{"compound": "orthorhombic Fe2Rh3Si", "space_group": "Cmmm", "method": "DFT-r2SCAN", "field gradient Vzz (Si) [×10²¹ V/m²]": -0.89, "field gradient's asymmetry (Si)": 0.63}
{"compound": "CuMnAu2O6", "space_group": "C2/c", "method": "r2SCAN+U", "field gradient Vzz (Cu) [×10²¹ V/m²]": 13.5, "field gradient's asymmetry (Cu)": 0.08, "quadrupole coupling size (Cu) [MHz]": 72.0, "highest NQR line (Cu) [MHz]": 36.0, "field gradient Vzz (Mn) [×10²¹ V/m²]": -1.45, "field gradient's asymmetry (Mn)": 0.71}
{"compound": "tetragonal Zn2AlTe4", "space_group": "P-42m", "method": "r2SCAN+rVV10", "field gradient Vzz (Zn) [×10²¹ V/m²]": -0.63, "field gradient's asymmetry (Zn)": 0.23, "quadrupole coupling size (Zn) [MHz]": 1.85, "highest NQR line (Zn) [MHz]": 0.549, "field gradient Vzz (Al) [×10²¹ V/m²]": 0.37, "field gradient's asymmetry (Al)": 0.00}
{"compound": "monoclinic GaH2P3O10", "space_group": "P21/c", "method": "DFT-r2SCAN", "field gradient Vzz (Ga) [×10²¹ V/m²]": -2.29, "field gradient's asymmetry (Ga)": 0.65, "quadrupole coupling size (Ga) [MHz]": 9.46, "highest NQR line (Ga) [MHz]": 5.06}
{"compound": "monoclinic K2NaCu2Br6", "space_group": "C2/m", "method": "r2SCAN+U+rVV10", "field gradient Vzz (K) [×10²¹ V/m²]": -0.88, "field gradient's asymmetry (K)": 0.48, "quadrupole coupling size (K) [MHz]": 1.28, "highest NQR line (K) [MHz]": 0.666, "field gradient Vzz (Na) [×10²¹ V/m²]": -0.48, "field gradient's asymmetry (Na)": 0.71}
{"compound": "CaIrF6", "space_group": "Fm-3m", "method": "DFT-r2SCAN", "field gradient Vzz (Ca) [×10²¹ V/m²]": -1.73, "field gradient's asymmetry (Ca)": 0.00, "quadrupole coupling size (Ca) [MHz]": 1.70, "highest NQR line (Ca) [MHz]": 0.365, "field gradient Vzz (F) [×10²¹ V/m²]": 18.6, "field gradient's asymmetry (F)": 0.00}
{"compound": "orthorhombic La2MnNi2", "space_group": "Immm", "method": "DFT-r2SCAN", "field gradient Vzz (La) [×10²¹ V/m²]": -7.41, "field gradient's asymmetry (La)": 0.81, "quadrupole coupling size (La) [MHz]": 36.9, "highest NQR line (La) [MHz]": 7.35, "field gradient Vzz (Mn) [×10²¹ V/m²]": 7.38, "field gradient's asymmetry (Mn)": 0.82}
{"compound": "orthorhombic Tl2PdSe2", "space_group": "Pbam", "method": "r2SCAN+rVV10", "field gradient Vzz (Tl) [×10²¹ V/m²]": -13.1, "field gradient's asymmetry (Tl)": 0.16, "field gradient Vzz (Se) [×10²¹ V/m²]": -17.0, "field gradient's asymmetry (Se)": 0.04}
{"compound": "monoclinic Fe2(C2O4)(HPO4)2·4H2O", "space_group": "P21/c", "method": "r2SCAN+U+rVV10", "field gradient Vzz (Fe) [×10²¹ V/m²]": -2.49, "field gradient's asymmetry (Fe)": 0.66, "field gradient Vzz (C) [×10²¹ V/m²]": 3.73, "field gradient's asymmetry (C)": 0.30, "field gradient Vzz (P) [×10²¹ V/m²]": 2.14, "field gradient's asymmetry (P)": 0.43}
{"compound": "filled skutterudite BaOs4Sb12", "method": "DFT-r2SCAN", "field gradient Vzz (Ba) [×10²¹ V/m²]": 0.00, "field gradient Vzz (Sb) [×10²¹ V/m²]": -21.3, "field gradient's asymmetry (Sb)": 0.48, "quadrupole coupling size (Sb) [MHz]": 279, "highest NQR line (Sb) [MHz]": 80.3}
{"compound": "hexagonal ZrTe2", "space_group": "P63mc", "method": "r2SCAN+rVV10", "field gradient Vzz (Zr) [×10²¹ V/m²]": -4.28, "field gradient's asymmetry (Zr)": 0.00, "quadrupole coupling size (Zr) [MHz]": 18.2, "highest NQR line (Zr) [MHz]": 5.47}
{"compound": "Cr5C2", "space_group": "C2/c", "method": "DFT-r2SCAN", "field gradient Vzz (C) [×10²¹ V/m²]": -0.67, "field gradient's asymmetry (C)": 0.85}
{"compound": "orthorhombic ScPd4Pt", "space_group": "Cmmm", "method": "DFT-r2SCAN", "field gradient Vzz (Sc) [×10²¹ V/m²]": -0.58, "field gradient's asymmetry (Sc)": 0.14, "quadrupole coupling size (Sc) [MHz]": 3.06, "highest NQR line (Sc) [MHz]": 0.655}
{"compound": "gamma′-Fe3PdN", "method": "DFT-r2SCAN", "field gradient Vzz (Fe) [×10²¹ V/m²]": -4.94, "field gradient's asymmetry (Fe)": 0.00, "field gradient Vzz (Pd) [×10²¹ V/m²]": 0.00, "field gradient Vzz (N) [×10²¹ V/m²]": 0.00}
{"compound": "monoclinic Sn2SiSe4", "space_group": "P21/c", "method": "r2SCAN+rVV10", "field gradient Vzz (Si) [×10²¹ V/m²]": 0.53, "field gradient's asymmetry (Si)": 0.80}
{"compound": "monoclinic ScTa5C4", "space_group": "C2/m", "method": "DFT-r2SCAN", "field gradient Vzz (Sc) [×10²¹ V/m²]": -0.77, "field gradient's asymmetry (Sc)": 0.57, "quadrupole coupling size (Sc) [MHz]": 4.11, "highest NQR line (Sc) [MHz]": 0.851}